First-principles data

AuHgPbP2 in Cm, under uniaxial strain of -3.6% in the [001] direction
functional: PBEsol
longest center-to-vertex distance in the Pb coordination polyhedron: 3.781 Å
average lateral strain: 1.235 %

Pb2ZrTiO6 in Pmm2, +1.6% biaxial strain in the (001) plane
functional: PBEsol
longest center-to-vertex distance in the Pb coordination polyhedron: 2.961 Å
out-of-plane strain ε⊥ for the (001) orientation: -2.020 %